DFT results

compound & case & theory & volume strain εV [%] \\
\hline
Nb2AlC MAX phase & P = 12 GPa & DFT (PBE) & -5.827 \\